DFT results

HSE gives AgMn2Hf3 (P4/mmm) a DOS within ~0.2 eV of EF of 0.384 states/eV per atom.